First-principles data

Ca₃ZnN (#221), N-site As, substituted fraction x = 1/8 | GAM | density of states within about 0.4 eV of the Fermi level 0.651 states/eV per atom
CaMg₁₄Hf (#187), Mg-site Li (next to 2 Ca and 10 Mg), substituted fraction x = 1/28 | r²SCAN | substitution energy 0.00 eV
MnRh₃Ga₂(11-20) surface (#164), 6.3 Å thick layer | r²SCAN | net moment 0.80 μB per atom
MgS₂(11-20) surface (#166), 7.9 Å thick layer | HSE06@PBE | electron affinity 3.63 eV
LaCoB₂ (#9) | MACE-MPA-0 (machine-learned potential) | energy of formation -0.26 eV per atom
BaPb₂C₂O₆F₂ (#166), 2D sheet, N = 2 layers | HSE06 | ionization potential 5.93 eV
AlSb (F-43m), Pt substituting for Al, 1 in 27 | r²SCAN (remark: doubtful: the moment doesn't fit the electron count, so bands are partly filled on this k-mesh) | net spin moment of the cell 1.25 μB | largest spin moment on one atom 0.273 μB
RbPbAs (#186), neutral missing Pb atom, 24-atom supercell | HSE06 | computed gap between filled and empty levels 0.000 eV | net spin moment of the cell 2 μB | largest spin moment on one atom 0.440 μB